Computed values

DFT-r2SCAN run on Si_3≡Si• + F near the HfSiO4/Si(001) interface, interface 2 (lower Si(001) face in contact with HfSiO4), 0.6 Å into the Si (remark: one site in one model; the site was built around H, so may be tight; a lower structure may be missing; not checked against measurements) finished: BE w.r.t. interstitial F at 8.0 Å into Si (BE > 0 if bound, E_F = E_VBM of Si) = 2.64 eV, binding energy with respect to the fluorine interstitial 8.0 Å deep in the silicon (positive when bound) for a Fermi level in the middle of the silicon band gap = 3.02 eV, energy gained on trapping F from an interstitial site 8.0 Å deep in the Si with E_F at the bottom of the Si conduction band = 2.90 eV